HSE run on CaNiAsN (P4/nmm), (100) slab, t_film = 5.5 Å finished: computed band gap = 0.00 eV
optPBE-vdW run on Cu4In4Se5S3 (Imm2) finished: computed band gap = 0.00 eV